DFT results

| Formula | Symmetry | Theory | Static εr | observed |
|---|---|---|---|---|
| monoclinic Ag1 Bi2 O4 Rb1 | C2/m | DFT (r2SCAN) | 34 | - |
| low-temperature germanium disulphide | Fdd2 | r2SCAN+rVV10 | 7 | - |
| monoclinic diniobium pentoxide (Nb2O5) | Cm | DFT (PBEsol) | 50 | Nb2O5 (amorphous): static permittivity 40 |
| trigonal Cl4 I2 Pb3 | P-3m1 | r2SCAN+rVV10 | 19 | - |
| orthorhombic zinc platinocyanide (ZnPt(CN)4) | Pccm | DFT (r2SCAN) | 4 | - |
| monoclinic rubidium dibromoiodate (RbIBr2) | C2/m | r2SCAN+rVV10 | 10 | - |
| rhombohedral Ba1 Cl2 N2 Sr3 | R3m | r2SCAN+rVV10 | 16 | - |
| orthorhombic Bi2 Cl1 Cs1 F6 | Amm2 | r2SCAN+rVV10 | 54 | - |